## hexagonal Sn6V6Dy (space group P6/mmm)
r²SCAN results
minimum V–V interatomic distance: 2.74 Å
NN V–Sn separation: 2.78 Å
NN Dy–Sn separation: 3.03 Å

## tetragonal In5ScCa4 (space group P4/mmm)
r²SCAN results
NN Sc–In separation: 3.11 Å
NN Ca–In separation: 3.31 Å

## trigonal In6Pd2Rh (space group P-3m1)
r²SCAN results
NN Rh–In separation: 2.71 Å
NN Pd–In separation: 2.76 Å

## LiAgRuBr6 (space group P-31c)
r2SCAN+rVV10 results
NN Ru–Br separation: 2.49 Å
NN Li–Br separation: 2.64 Å
NN Ag–Br separation: 2.81 Å

## rhombohedral La3CaBa4Te8 (space group R-3m)
r2SCAN+rVV10 results
NN Ca–Te separation: 3.23 Å
NN La–Te separation: 3.26 Å
NN Ba–Te separation: 3.44 Å

## triclinic Ti3ScS6 (space group P-1)
r²SCAN results
NN Ti–S separation: 2.41 Å
NN Sc–S separation: 2.57 Å

## PrRhGe (space group Pnma)
r²SCAN results
NN Rh–Ge separation: 2.59 Å
NN Pr–Rh separation: 3.00 Å

## KNiPuBr6 (space group P-31c)
r2SCAN+U results
NN Ni–Br separation: 2.59 Å
NN Pu–Br separation: 2.89 Å
NN K–Br separation: 3.29 Å

## Ni2Zn3Ge (space group Fd-3m)
r²SCAN results
NN Ni–Ge separation: 2.36 Å
NN Ni–Zn separation: 2.47 Å

## monoclinic CuPt5Ti6 (space group C2/m)
r²SCAN results
NN Ti–Pt separation: 2.72 Å
NN Ti–Cu separation: 2.77 Å

## BaCuScTe2Se (space group Cmcm)
r2SCAN+rVV10 results
NN Cu–Se separation: 2.47 Å
NN Cu–Te separation: 2.59 Å
NN Sc–Se separation: 2.78 Å
NN Ba–Se separation: 3.29 Å

## rhombohedral HfK6F12 (space group R-3)
r²SCAN results
NN Hf–F separation: 2.01 Å
minimum F–F interatomic distance: 2.37 Å
NN K–F separation: 2.57 Å